DFT-r2SCAN gives a C–N defect pair (C_{O}–N_{O}) in monoclinic Ga2O3 (q = +3, 3-coordinate O site, point group C1) (remark: the structure may be metastable in r2SCAN) a C-N bond distance at the defect site of 1.288 Å and a total magnetic moment (spin contribution) of 0 Bohr magnetons. r2SCAN+rVV10//rev-vdW-DF2 gives the formation of surface-bound Al(CH3) and acac fragments from Al(acac)(CH3) adsorbed on the Al/Co-terminated (110) facet of CoAl (acac: acetylacetonate) (remark: the same calculation in rev-vdW-DF2 missed its lab check; the program warned about an electronic state; the saddle has no imaginary mode on a rigid slab; DFT didn't follow the whole path; the slab's lower magnetic state isn't used) an E_a from the adsorbed reactant of 0.86 eV. DFT-HSE06 gives a Ni-on-Hf substitution in monoclinic HfO2 (charge +1, spin 1/2, about C1 symmetry, nucleus: Ni with 6 O at 1.84 to 2.06 Å, part of the defect, 1.95 Å from the atom with the most spin) (remark: transition-metal guests' couplings missed their lab check; a lower, rearranged state exists; the ground state is unsure; the orbital term is left out, and may be large) a ⁶¹Ni anisotropic hyperfine interaction constant b (A_∥ = a + 2b) of -1.16 MHz. transition-state theory on HSE06-D3(BJ)//r2SCAN+rVV10 gives the reaction O-SiMe(OMe)2* + H2O → O-SiMe(OH)(OMe)* + MeOH (co-reactant's ligand exchange; following O-H* + SiMe(OMe)3 → O-SiMe(OMe)2* + MeOH; the grafted Si is bonded to one O of the surface) on amorphous SiO2 with 4.1 OH per nm² (1.45 nm² cell) (remark: r2SCAN+rVV10 missed its lab check on barriers; one patch of a glass that a learned potential made) a log10 k (s⁻¹) for barrier crossing from the adsorbed state, 300 °C of 1.8 and a log10 k (s⁻¹) for barrier crossing from the adsorbed state, 400 °C of 3.1. ωB97M-V/C-PCM//B3LYP-D4 predicts that the aqueous cleavage of the Si-F bond of SiH3-F by water (helped by HF) (3 further explicit waters, etchant at 1 mol/L, associative path) (remark: this method missed its lab check; no saddle was found, so a constrained structure stands in for it) has a Gibbs free energy change at 25 °C from the separated reactants to transition state 1 (Si-O bond-forming step) of 29.9 kJ mol⁻¹. r2SCAN+rVV10 gives m-ZrO2(-111), clean before modification, with 5.3 O nm⁻² converted to 2 Br each (1.33 nm² surface cell) (remark: a rebuilt layer, which a real surface needn't reach; from a provisional projection) a bond-averaged ICOHP before surface treatment for the retained back bonds to oxygen of a raised surface zirconium atom binding 3 added Br of -3.25 eV and a bond-averaged ICOHP after modification between a lifted surface Zr bound to 3 added Br and the O neighbours to which it is still back-bonded of -4.49 eV. DFT-r2SCAN predicts that the Al-Cl complex formed by replacing two Cu atoms with one Al and one Cl in Cu (space group Fm-3m) (separated by 4.46 Å, their lattice sites by 4.37 Å, 2 host atoms adjacent to both, 108-site supercell) has an excess relaxation volume of the pair over the two separated defects combined of 0.0 Å3, a max. displacement of a matrix atom of 0.10 Å, a Bader charge on Al of 1.77 e, a minimum Al-Cu distance of 2.52 Å, an offset Δr(Al) from the lattice site of 0.02 Å and a Bader charge on Cl of -0.61 e. r2SCAN with semicore states gives an O atom (bonded to 1 In and 2 Ga at 1.84 to 2.11 Å) in amorphous InGaZnO_x (In/Ga/Zn molar ratio 1/3/2) (no defects, quench #5) (remark: such values missed their lab check; a learned potential made the glass) a ¹⁷O C_Q of 5.41 MHz.